Calculated properties

[a collision-limit estimate on r²SCAN-D4//PBE0-D3(BJ)] gas-phase reaction Mo(cod)(CO)4 → Mo(CO)4 + cod, cod: 1,5-cyclooctadiene (remark: not checked against measurements): log10 of the upper-bound first-order rate constant (s⁻¹) in the high-pressure limit at 200 °C = -3.7, log10 of the upper-bound first-order rate constant (s⁻¹) in the high-pressure limit at 300 °C = 0.5, log10 of the upper-bound first-order rate constant (s⁻¹) in the high-pressure limit at 400 °C = 3.5
[HSE06] La on Hf's site in a stack of amorphous HfO2 and amorphous SiO2 between TiN(001) electrodes with 1.7 more O per nm², 11.2 Å from the electrode's outer plane at interface 2 (with the amorphous SiO2) and 0.3 Å from the boundary between the oxides, in the amorphous HfO2, at a site bonded to 6 O, 8.6×10¹³ per cm² (remark: one site in one model): electrons donated by the defect to the electrode (Bader) = -0.52, nearest-neighbor distance of the La atom, to O = 2.21 angstrom, Bader charge of the La atom = 2.27 e
[unimolecular rate theory on ωB97M(2)//PBE0-D3(BJ)] gaseous Zn(C2H5)(dmap), 10 Pa in 100 Pa of N2, dmap: 1-dimethylamino-2-propoxide (remark: the same calculation in ωB97M-V missed its lab check on main-group rates): base-10 logarithm of the total one-step unimolecular dissociation rate in s⁻¹ at 100 °C = -7.6, base-10 logarithm of the total one-step unimolecular dissociation rate in s⁻¹ at 200 °C = -3.2, base-10 logarithm of the total one-step unimolecular dissociation rate in s⁻¹ at 300 °C = -0.2, base-10 logarithm of the total one-step unimolecular dissociation rate in s⁻¹ at 400 °C = 1.8, temperature where the summed rate of all one-step unimolecular decomposition channels equals 0.01 s⁻¹ = 235 °C
[PBEsol] lutetium-doped Al₀.₇₅Sc₀.₂₅N, rocksalt phase, doping level 4.17% of cation sites, stress-free, one quasi-random Al34Sc12Lu2N48 cell (remark: not checked against measurements): lattice constant a = 4.207 angstrom
[r2SCAN] Rh in Fm3̄m, under a constant hydrostatic pressure of 8 GPa, in shear on (111) along [11-2], other stresses relaxed, stress and strain counted from the hydrostatic state: strain along the plane normal under 17.5% shear = 2.2 %
[PBEsol] hydroxylated bixbyite In2O3(111), with 3.4 bridging OH per nm², band of the bend of OH bonded to three In (the lower in wavenumber of 2 such; 3 modes per cell) at the reacting site before the step O-H* + HfCl4 → O-HfCl3* + HCl, 1.8 nm² cell (remark: not checked against measurements; rough, from few k-points): infrared intensity per cell, sum of the two in-plane polarizations = 470 km/mol
[PBEsol on rescaled r²SCAN geometries] NiSi in Pnma, freestanding [001]-oriented nanowire, 0.57 nm in diameter,, 12 atoms per repeat, as Ni6Si6 (remark: partly reconstructed from the ideal cut; functionals differ widely on its moments; its moments gain little, and may vanish with more k-points): DOS at EF = 1.04 states/(eV atom)
[PBE0-D3(BJ)//ωB97X-D3(BJ)] gas-phase dissociative electron attachment e⁻ + EtPO3H2 → CH3CHP(O)(OH)2 + H⁻, parent molecule: ethylphosphonic acid (remark: not checked against measurements): 0 K thermochemical limit for the reaction = 3.46 eV
[PBE0-D3(BJ)//ωB97X-D3(BJ)] the gas-phase protolysis MoO2F2 + HI → MoO2FI + HF (remark: the same calculation in ωB97M-V missed its lab check on activation energies): activation enthalpy at 298 K relative to the separated reactants on the singlet surface = 40.7 kJ mol⁻¹
[r²SCAN+rVV10] 4-atom Al nanocluster on the hydroxylated α-Al₂O₃(0001) surface carrying 15.3 bridging OH per nm², lowest heaped or upright form (remark: may include a change of the surface itself): smallest Al-Al separation within the cluster = 2.49 angstrom, shortest adsorbate–O(surface) distance = 1.94 angstrom, Σq_Bader over the cluster atoms = 0.41 e, total Hirshfeld spin moment of the cluster = 0.0 Bohr magnetons, cluster/support interaction energy with the isolated cluster kept at its adsorbed geometry (positive for attraction) = 3.04 eV
[HSE06-D3(BJ)//r²SCAN+rVV10] F-covered bixbyite Y₂O₃(111) with 3.1 F atoms per nm², reaction Y* + 3 F* + 3 SiCl4(g) → Y vacancy + YCl3(g) + 3 SiFCl3(g) at a top Y atom (originally bonded to 3 O and 3 F), 1.94 nm² cell (remark: r2SCAN+rVV10 missed its lab check on which materials etch): overall reaction energy per atom removed = 7.18 eV
[RPBE//rev-vdW-DF2] Mo(N(CH3)2)2 adsorbed on Si-terminated hexagonal MoSi2(10-11) (remark: the same calculation in rev-vdW-DF2 missed its lab check): ΔEf [Mo(s), CH₄(g), NH₃(g), H₂(g) reference] = 4.62 eV
[transition-state theory with Eckart tunneling on PBE0-D3(BJ)//ωB97X-D3(BJ)] gas-phase reaction SiCl3(CH2CH2CH3) + Si(OH)2(OSiH3)2 → Si(OH)(OSiH3)2(OSiCl2(CH2CH2CH3)) + HCl, second reactant: a molecular model of a geminal silanol; surface modeled: silica (remark: not checked against measurements; part of the path wasn't followed, so the barrier may be higher): log10 k at 100 °C (high-pressure limit, k in cm³ molecule⁻¹ s⁻¹) = -24.8, log10 k at 200 °C (high-pressure limit, k in cm³ molecule⁻¹ s⁻¹) = -23.3, log10 k at 300 °C (high-pressure limit, k in cm³ molecule⁻¹ s⁻¹) = -22.3, log10 k at 400 °C (high-pressure limit, k in cm³ molecule⁻¹ s⁻¹) = -21.5
[a collision-limit estimate on r²SCAN-D4//PBE0-D3(BJ)] gas-phase reaction [Be(OEt)2]2 → 2 Be(OEt)2 (remark: not checked against measurements): log10 of the upper-bound first-order rate constant (s⁻¹) in the high-pressure limit at 200 °C = -5.2, log10 of the upper-bound first-order rate constant (s⁻¹) in the high-pressure limit at 300 °C = -0.6, log10 of the upper-bound first-order rate constant (s⁻¹) in the high-pressure limit at 400 °C = 2.5
[r²SCAN-D4/SMD//B3LYP-D4 with 12 explicit outer waters] the aqueous equilibrium [NiCl3(H2O)3]⁻ + Cl⁻ ⇌ [NiCl4(H2O)2]²⁻ + H2O (remark: the same calculation in ωB97M-V/SMD missed its lab check; the method's mean absolute error on like measurements is 1.9 log units; a species may have a lower form): log K for binding at 25 °C = -3.2
[LDA] layered hexagonal Al₀.₇₅Sc₀.₂₅N doped with 33.3 cat% Ga, held flat, stress-free, one quasi-random Al20Ga16Sc12N48 cell (remark: not checked against measurements): energy referenced to the wurtzite polymorph = 169.0 meV per formula unit